Calculated properties

formula & theory & remark & standard deviation of the lowest single-hop N$_2$ migration barrier over void-adjacent sites in charge state 0 [eV] \\
\hline
molecule of N$_2$ occupying an interstice in an amorphous oxide of In and Ga in the atomic ratio 3:1 & HISS & a learned potential made the glass; not checked against measurements; a lower hop is often missed; one hop doesn't show how mobile it is & 1.07 \\